Calculated properties

DFT (r2SCAN) run on SrCaLaSbO6 [P-1, no. 2] finished: m*_DOS (electrons) = 0.77 m0, CB effective density of states at room temperature = 1.7e+19 per cm³, splitting between the lowest and second-lowest conduction bands = 0.19 eV, hole effective mass = 2.5 m0, mh* (DOS) = 3.9 m0, effective density of states in the valence band at room temperature = 1.9e+20 per cm³
r2SCAN+rVV10 run on RbAg3Br6 [P1, no. 1] finished: Ag 4d contribution to N(EF) in states per eV per Ag atom = 0.13, Br 4p contribution to N(EF) in states per eV per Br atom = 0.17